At the PET-OMat-S (machine-learned potential) level, orthorhombic W3VC4 (Fmm2) shows a transverse sound velocity v_t of the polycrystalline aggregate of 4.271 km s⁻¹ and a θ_D from elastic constants of 647.9 K.
According to PET-OMat-S (machine-learned potential), La3YBi2Sb2 (Cmmm) has a transverse sound velocity v_t of the polycrystalline aggregate of 1.881 km s⁻¹ and a θ_D from elastic constants of 191.4 K.
According to MACE-MPA-0 (machine-learned potential), Ti3NbCo8Al4 (Pm-3m) has a transverse sound velocity v_t of the polycrystalline aggregate of 3.619 km s⁻¹ and a θ_D from elastic constants of 518.3 K.
At the DFT-PBEsol level, TaNb2Si6 (C222) shows a transverse sound velocity v_t of the polycrystalline aggregate of 4.653 km s⁻¹ and a θ_D from elastic constants of 628.7 K.
At the PET-OMat-S (machine-learned potential) level, cubic ordered Mg1.5Cd0.5Ge (Pn-3m) shows a transverse sound velocity v_t of the polycrystalline aggregate of 2.494 km s⁻¹ and a θ_D from elastic constants of 292.1 K.
According to MEAM (force field), monoclinic Ni10CoFe (C2/m) has a transverse sound velocity v_t of the polycrystalline aggregate of 3.156 km s⁻¹ and a θ_D from elastic constants of 471.1 K.
According to PET-OMat-S+D3(BJ) (machine-learned potential), triclinic ordered Mg0.2Cd0.6Hg0.2Se0.2Te0.8 (P1) has a transverse sound velocity v_t of the polycrystalline aggregate of 1.471 km s⁻¹ and a θ_D from elastic constants of 153.7 K.
At the Stillinger-Weber (force field) level, monoclinic Zn3Hg3Se2S2Te2 (Cm) shows a transverse sound velocity v_t of the polycrystalline aggregate of 1.918 km s⁻¹ and a θ_D from elastic constants of 215.6 K.
At the MACE-MPA-0 (machine-learned potential) level, orthorhombic Rb2KCs3S6 (Imm2) shows a transverse sound velocity v_t of the polycrystalline aggregate of 1.399 km s⁻¹ and a θ_D from elastic constants of 136.1 K.
According to MACE-MPA-0 (machine-learned potential), monoclinic Al4Ga6ScYN12 (C2) has a transverse sound velocity v_t of the polycrystalline aggregate of 3.972 km s⁻¹ and a θ_D from elastic constants of 576.6 K.
At the PET-OMat-S (machine-learned potential) level, PtZnAg7 (Imm2) shows a transverse sound velocity v_t of the polycrystalline aggregate of 1.565 km s⁻¹ and a θ_D from elastic constants of 203.8 K.
According to MACE-MPA-0 (machine-learned potential), orthorhombic Th4N2Bi2SO (C222) has a transverse sound velocity v_t of the polycrystalline aggregate of 1.488 km s⁻¹ and a θ_D from elastic constants of 175.0 K.
According to PET-OMat-S (machine-learned potential), Co2Ni3Cu2 (Cm) has a transverse sound velocity v_t of the polycrystalline aggregate of 2.967 km s⁻¹ and a θ_D from elastic constants of 443.3 K.
According to PET-OMat-S (machine-learned potential), V4Mo2MnFe (Pmm2) has a transverse sound velocity v_t of the polycrystalline aggregate of 3.250 km s⁻¹ and a θ_D from elastic constants of 458.4 K.
At the PET-OMat-S (machine-learned potential) level, orthorhombic ordered Ga0.5Al0.5P0.25Sb0.75 (Pmm2) shows a transverse sound velocity v_t of the polycrystalline aggregate of 2.659 km s⁻¹ and a θ_D from elastic constants of 290.9 K.
According to DFT-PBEsol, tetragonal Ni5Pt4 (I4/mmm) has a transverse sound velocity v_t of the polycrystalline aggregate of 2.502 km s⁻¹ and a θ_D from elastic constants of 358.8 K.
At the PET-OMat-S (machine-learned potential) level, monoclinic Zn3Y6Si2Ge (C2/m) shows a transverse sound velocity v_t of the polycrystalline aggregate of 2.143 km s⁻¹ and a θ_D from elastic constants of 255.0 K.
At the SevenNet-0 (machine-learned potential) level, monoclinic AuHgNi10 (C2/m) shows a transverse sound velocity v_t of the polycrystalline aggregate of 2.072 km s⁻¹ and a θ_D from elastic constants of 302.8 K.
At the SevenNet-0 (machine-learned potential) level, monoclinic ordered BaMg0.5Zn0.5Ge (C2/m) shows a transverse sound velocity v_t of the polycrystalline aggregate of 1.634 km s⁻¹ and a θ_D from elastic constants of 175.6 K.
At the SevenNet-l3i5 (machine-learned potential) level, monoclinic ordered Zr0.5Ti1.5B (Cm) shows a transverse sound velocity v_t of the polycrystalline aggregate of 3.407 km s⁻¹ and a θ_D from elastic constants of 470.8 K.
At the PET-OMat-S (machine-learned potential) level, orthorhombic ordered ZrTe0.5Se0.5 (Amm2) shows a transverse sound velocity v_t of the polycrystalline aggregate of 2.804 km s⁻¹ and a θ_D from elastic constants of 330.1 K.
At the DFT-PBEsol level, monoclinic PtTaZrGe2 (Cm) shows a transverse sound velocity v_t of the polycrystalline aggregate of 2.064 km s⁻¹ and a θ_D from elastic constants of 270.1 K.
According to DFT (LDA), tetragonal ordered Cs0.5K0.25Rb0.25CaBi (I4mm) has a transverse sound velocity v_t of the polycrystalline aggregate of 1.375 km s⁻¹ and a θ_D from elastic constants of 133.1 K.
At the DFT-r2SCAN level, Ba4Sn3Ge9 (Cm) shows a transverse sound velocity v_t of the polycrystalline aggregate of 2.149 km s⁻¹ and a θ_D from elastic constants of 236.9 K.
According to DFT-PBEsol, Sn3TeO4Br2 (Amm2) has a transverse sound velocity v_t of the polycrystalline aggregate of 2.052 km s⁻¹ and a θ_D from elastic constants of 255.5 K.
According to MACE-MPA-0+D3(BJ) (machine-learned potential), monoclinic ordered Mg0.4Cd0.4Hg0.2Se0.2Te0.8 (Cm) has a transverse sound velocity v_t of the polycrystalline aggregate of 1.502 km s⁻¹ and a θ_D from elastic constants of 156.7 K.
According to DFT-r2SCAN, HfZr5C3O2 (Cm) has a transverse sound velocity v_t of the polycrystalline aggregate of 3.912 km s⁻¹ and a θ_D from elastic constants of 540.4 K.
According to DFT-PBEsol, orthorhombic Pd3Fr2Te4 (Fmmm) has a transverse sound velocity v_t of the polycrystalline aggregate of 1.038 km s⁻¹ and a θ_D from elastic constants of 107.4 K.
At the SevenNet-0 (machine-learned potential) level, monoclinic ordered MnCo4Al0.5In2.5 (P2/m) shows a transverse sound velocity v_t of the polycrystalline aggregate of 1.731 km s⁻¹ and a θ_D from elastic constants of 242.9 K.
At the PET-OMat-S (machine-learned potential) level, cubic ordered TaPtAl0.75In0.25 (P-43m) shows a transverse sound velocity v_t of the polycrystalline aggregate of 2.394 km s⁻¹ and a θ_D from elastic constants of 298.7 K.
At the SevenNet-0 (machine-learned potential) level, orthorhombic GaAl2Zn3Ir6 (Cmmm) shows a transverse sound velocity v_t of the polycrystalline aggregate of 1.563 km s⁻¹ and a θ_D from elastic constants of 218.6 K.
According to DFT-PBEsol, triclinic ordered LiTa1.75Nb1.25O8 (P1) has a transverse sound velocity v_t of the polycrystalline aggregate of 3.023 km s⁻¹ and a θ_D from elastic constants of 444.6 K.